Simulation summary

La₂Ni₉Ga (Cmmm) by r2SCAN => heat of formation -0.3 eV/atom
CrSnS₂ (R-3m) by r2SCAN => heat of formation -0.7 eV/atom
Yb2ZnOsO6 (C2/m) by r2SCAN => heat of formation -2.3 eV/atom
Fe₆RhIr (P4/mmm) by r2SCAN => heat of formation -0.2 eV/atom
Rb2VI4Cl2 (C2/m) by r2SCAN+U+rVV10 => heat of formation -1.2 eV/atom
ScMn₅Pt₆ (Cmmm) by r2SCAN => heat of formation -0.8 eV/atom
Ag₅NpS₅ (C2/m) by r2SCAN => heat of formation -0.6 eV/atom
CaCu₂Zn₄ (I4/mmm) by r2SCAN => heat of formation -0.2 eV/atom
NaCoH₂BP₂O₉ (P2₁/c) by r2SCAN+U => heat of formation -2.2 eV/atom
Ag₈GeTe₆ (P1) by r2SCAN+rVV10 => heat of formation -0.1 eV/atom; vs measured: Ag8GeTe6 (γ, F-43m): formation enthalpy = -221 kJ/mol, or -0.153 eV/atom (298 K, EMF)
antiperovskite Nd₃AlC by r2SCAN => heat of formation -0.3 eV/atom
KClF₆ (R-3) by r2SCAN => heat of formation -1.3 eV/atom
η-Ti₃Zn₃O by r2SCAN => heat of formation -1.0 eV/atom
KTeF₅ (Pbcm) by r2SCAN => heat of formation -2.6 eV/atom
La₃Al₂O₇ (I4/mmm) by r2SCAN => heat of formation -3.5 eV/atom
Ag5Au6Sn (Immm) by r2SCAN => heat of formation -0.1 eV/atom